| crystal | method | remark | shortest bond from adsorbate Ru to surface Ru [Å] | shortest bond from adsorbate O to surface Ru [Å] | longest Ru-O bond length within the adsorbate [Å] | O-H bond length within the adsorbate [Å] |
|---|---|---|---|---|---|---|
| RuO$_3$(OH)/Ru(10$\bar{1}$1) adsorption system | rev-vdW-DF2 | a bond is so stretched that an adsorbate may be little more than its pieces | 2.55 | 1.86 | 2.08 | 0.98 |